DFT results

| compound | space group | case | method | remark | result | observed |
|---|---|---|---|---|---|---|
| LiNO₃ | R-3c | - | rev-vdW-DF2 | - | net moment 0.00 μB/atom | - |
| LiIrSe₂ | P6₃/mmc | - | DFT (r2SCAN) | - | density 7.69 g/cm³; energy above competing phases 75 meV/atom; cohesive energy 4.13 eV/atom | - |
| Hf₃Si₅/Si (2/3 Ga in plane 2, doping 3 × 10²⁰ cm⁻³) | - | - | Our DFT code (r2SCAN) | - | electron barrier 0.497 eV; Fermi level's depth in the slab's own bands 0.00 eV; log10 of the p-type contact resistivity -8.88 Ω cm² | - |
| Σ = 5 (310) boundary in gold with two C segregants | - | - | Our DFT code (PBE) | - | boundary energy -1.91 J/m²; work of separation 0.954 J/m²; boundary expansion 1.04 Å | - |
| Li₂MgO₂ | P-3m1 | - | DFT (r2SCAN) | - | energy of formation -2.36 eV/atom | - |
| NaLiMoO₄ | P4₁22 | - | G0W0@r2SCAN, before the exciton | - | calculated band gap by G0W0, before the exciton 7.06 eV | - |
| BiCd₂O₂(PO₄) | Pna2₁ | - | r2SCAN+U, scaled to measurement | - | energy of Mn²⁺'s emission from r2SCAN+U 1.72 eV | - |
| cation-first junction between Al₂In₂PAs₃ and underlying AlGaAsSb held at +1.2% strain | - | - | DFT-PBEsol | - | size of the barrier's strain 2.45 % | - |
| ScIrBi | I4mm | - | r2SCAN+rVV10 | - | density 11.23 g/cm³; energy above competing phases 77 meV/atom; cohesive energy 5.45 eV/atom; states at Fermi level 0.31 per eV per atom | - |
| Ca3Sb2 | Pnma | - | DFT (r2SCAN) | - | energy of formation -1.22 eV/atom | Ca3Sb2 (phase not stated): formation enthalpy -174 kcal/mol (298 K) |
| cubic BaF2 | Fm-3m | - | DFT (r2SCAN) | - | energy of formation -4.18 eV/atom | formation enthalpy -1200 kJ/mol (298 K) |
| BaScGe | P4/nmm | - | DFT-PBE | - | largest atomic moment 0.21 μB; magnetisation 0.07 T; size of the spin polarisation at Fermi level 4 %; lead of parallel spins over the best other order 9 meV per magnetic atom | - |
| InSe (dopant: Cd, doping density: 10^17.8/cm³, growth: 650 °C at anion share 1) | - | - | HSE06 defect energies with PBEsol spin-orbit shift | - | acceptor level 0.137 eV | - |
| Zr3Nb2Ga4 | P63/mcm | (10-10) surface | DFT (r2SCAN) | - | surface energy 1.79 J/m2 | - |
| B2 HfCo | Pm-3m | (110) surface | PET-MAD, on a structure that it relaxed and DFT didn't | - | adsorption energy of Cl by a learned potential, which relaxed the structure -2.35 eV; adsorption energy of OH by a learned potential, which relaxed the structure -2.14 eV; adsorption energy of Cl less that of OH by a learned potential, which relaxed the structure -0.20 eV | - |
| CuHgIO₆ | C2/m | - | r2SCAN+rVV10 | - | density 6.18 g/cm³; energy above competing phases 101 meV/atom; cohesive energy 2.94 eV/atom | - |
| ZrGe₂N₄ | R-3m | - | hybrid DFT (HSE06) | - | calculated band gap 2.42 eV | - |
| Al2O3: α-Al2O3 with 2 N added and 1 O removed, in charge state −2, structure 089fb3 | - | - | Our DFT code (PBEsol) | - | energy from the start -1.59 eV | - |
| NaBa₂CaH₇ | P1 | - | DFT (r2SCAN) | - | net moment 0.00 μB/atom | - |
| CuGaO₂ grown at 900 °C (anion share 0.9, Cu share 1) with Be at a doping level of 10^15 cm⁻³ | - | - | VASP (PBEsol with hybrid band edges) | - | log10 of the compensating charge per cm³ 19.39 | - |
| GaSb (dopant: Zn, doping density: 10^19.3/cm³, growth: 500 °C at anion share 0.55) | - | - | Our DFT code (r2SCAN) | an upper limit | log10 of the compensating charge per cm³ 12 | - |
| Si–NH–Si dimer with H₃C on the left and CH₃ on the right at +1% applied strain | - | - | Quantum ESPRESSO (PBE, equivalent core) | - | Si 2p shift of the left atom 0.92 eV; Si 2p shift of the right atom 0.92 eV | - |
| Pb2LaF7 | I4 | element: F, temperature: 800, vacancies: 0 | PET-MAD corrected by r2SCAN, by classical dynamics | the mean slope of a curved Arrhenius plot | activation energy of F's diffusion in the perfect crystal, in dynamics under a potential corrected by DFT 0.50 eV | - |
| Ba2Ru | Fm-3m | (331) surface | r2SCAN+rVV10 | perhaps lowered by a distortion | surface energy 0.43 J/m2 | - |
| Sr₃Be₄N₄Te | P4/nbm | - | DFT (r2SCAN) | - | volume 15.1 Å³/atom | - |
| Cu with 0.07% Zr, 200 nm grains and Σ5(310) boundaries | - | - | DFT-PBE | - | activation energy of the metal in the covered boundary 1.36 eV; segregation energy -1.80 eV | - |
| La₃SnS | Pm-3m | - | r2SCAN+rVV10 | - | volume 32.4 Å³/atom | - |
| RhVO4 | Pnma | - | DFT (r2SCAN) | - | density 5.02 g/cm³; cohesive energy 5.44 eV/atom | - |
| KLi₅O₃ | P4/nmm | - | r2SCAN+rVV10 | - | net moment 0.00 μB/atom | - |
| PdTh₂N₂(103) | I4/mmm | - | DFT (r2SCAN) | - | ionization energy 3.15 eV | - |
| LiMgAlO₃ | Imm2 | - | DFT (r2SCAN) | - | density 3.55 g/cm³; cohesive energy 5.49 eV/atom | - |
| tetragonal Cr₂B(001) | - | non-spin-polarized | DFT-PBE | - | surface energy 3.58 J/m2 | - |